Computed values

[DD-PBE0 on HSE06 geometries] rutile germanium oxide, Ni substituting for Ge, charge -1, spin 1/2, about D2h symmetry, nucleus: Ge with 6 O at 1.85 to 1.92 Å, 2.84 Å from the atom with the most spin, mean of 2 alike: quadrupole coupling eQVzz/h of ⁷³Ge = -21.5 MHz, net spin on the atom (in its Voronoi cell) = 0.000 electrons